We ran HSE06-D3//r2SCAN+rVV10 on AlMe3 adsorbed on hydroxylated anatase TiO2(001), with 4.7 terminal OH per nm² (intact molecule, surface coverage 0.78 nm^-2) (remark: not checked against measurements; the real surface's reconstruction is left out; counts from the monomer, though the vapour can be largely dimers; at best metastable, as a reacted form is lower in r2SCAN+rVV10) and found that its adsorption energy E_ads (negative = exothermic) is -1.46 eV.